Computed values

intermetallic Mg<sub>2</sub>HfIn<sub>4</sub> (Cmmm)
functional: r²SCAN
magnitude of the Hf quadrupole coupling constant: 797 MHz
highest Hf NQR frequency: 163 MHz

rubidium indium sulfide (RbInS<sub>2</sub>) (I4/mcm)
functional: r2SCAN+rVV10
energy spacing of the two uppermost valence bands: 0.00 eV

La2Rh4CuSn3 (P-4m2)
functional: r²SCAN
imaginary part of the interband dielectric function at 3 eV: 9.9
imaginary part of the interband dielectric function at 5 eV: 6.1

LaY2Al9 (R-3m)
functional: r²SCAN
remark: metallic, and in good metals electrons carry most of the heat
κ<sub>el</sub> at 300 K from the Wiedemann–Franz relation: 22 W/mK
bulk-to-shear modulus ratio: 1.76
longitudinal wave velocity: 6.08 km s⁻¹
transverse speed of sound: 3.45 km s⁻¹
average elastic wave velocity v<sub>m</sub>: 3.84 km s⁻¹
Debye temperature: 421 K
minimum phonon thermal conductivity: 0.98 W/mK

LaFe<sub>2</sub>AsN (Cmcm)
functional: r²SCAN
mean Bader basin volume V<sub>Bader</sub> of La: 19.2 Å³
mean Bader basin volume V<sub>Bader</sub> of Fe: 12.2 Å³
mean Bader basin volume V<sub>Bader</sub> of As: 20.4 Å³
mean Bader basin volume V<sub>Bader</sub> of N: 13.4 Å³

Li13Sn5 (P-3m1)
functional: r²SCAN
reflectance at a wavelength of 450 nm: 38 %
reflectance at a wavelength of 550 nm: 32 %
reflectance at a wavelength of 633 nm: 35 %
reflectance at a wavelength of 650 nm: 36 %

barium strontium magnesium fluoride (BaSrMg<sub>2</sub>F<sub>8</sub>) (I-4)
functional: r²SCAN
magnitude of the Sr quadrupole coupling constant: 10.9 MHz
highest Sr NQR frequency: 1.81 MHz

Ba6SrCa2 (P-6m2)
functional: r²SCAN
n(Ba 5p) per atom summed over filled states: 6.0
centre of gravity of the occupied Ba 5p states with respect to the Fermi energy: -14.67 eV

intermetallic Mg<sub>5</sub>CuZn<sub>4</sub> (P4/mmm)
functional: r²SCAN
remark: metallic, and in good metals electrons carry most of the heat
bulk-to-shear modulus ratio: 2.42
longitudinal wave velocity: 4.64 km s⁻¹
transverse speed of sound: 2.40 km s⁻¹
average elastic wave velocity v<sub>m</sub>: 2.68 km s⁻¹
Debye temperature: 311 K
minimum phonon thermal conductivity: 0.80 W/mK

strontium lanthanum antimonide (SrLa<sub>4</sub>Sb<sub>5</sub>) (Immm)
functional: r2SCAN+rVV10
remark: metallic, and in good metals electrons carry most of the heat
bulk-to-shear modulus ratio: 2.22
longitudinal wave velocity: 3.74 km s⁻¹
transverse speed of sound: 1.99 km s⁻¹
average elastic wave velocity v<sub>m</sub>: 2.22 km s⁻¹
Debye temperature: 202 K
minimum phonon thermal conductivity: 0.40 W/mK

lanthanum yttrium carbide (La<sub>4</sub>YC<sub>10</sub>) (Fmmm)
functional: r²SCAN
electronic density of states at the Fermi level N(E<sub>F</sub>): 0.33 per eV per atom

CaRh2Ge2 (P4/nmm)
functional: r²SCAN
n(Rh 4d) per atom summed over filled states: 8.5
centre of gravity of the occupied Rh 4d states with respect to the Fermi energy: -2.88 eV
n(Ge 4s) per atom summed over filled states: 1.5
centre of gravity of the occupied Ge 4s states with respect to the Fermi energy: -9.26 eV
n(Ge 4p) per atom summed over filled states: 2.9
centre of gravity of the occupied Ge 4p states with respect to the Fermi energy: -3.64 eV

silver phosphide (Ag<sub>2</sub>P<sub>3</sub>) (C2/m)
functional: r²SCAN
electron DOS mass m<sub>de</sub>: 0.38 mₑ
effective density of states at the conduction band edge at 300 K: 5.9e+18 cm^-3
energy separation to the next conduction band: 0.35 eV
hole mass: 0.69 mₑ
DOS effective mass m*<sub>DOS</sub> (holes): 1.1 mₑ
effective density of states at the valence band edge at 300 K: 3.1e+19 cm^-3

LaRhAs2 (R-3m)
functional: r²SCAN
position of the reflectivity dip: 390 nm
reflectivity at the bottom of the spectral dip: 40 %

Al<sub>2</sub>(B<sub>3</sub>O<sub>7</sub>)(OH) (Pnma)
functional: r²SCAN
n(O 2p) per atom summed over filled states: 5.0
mean energy of the filled oxygen 2p states measured from the valence band edge: -2.59 eV

barium copper platinum oxide (Ba<sub>2</sub>Cu<sub>2</sub>PtO<sub>6</sub>) (R-3m)
functional: HSE06
calculated band gap: 2.11 eV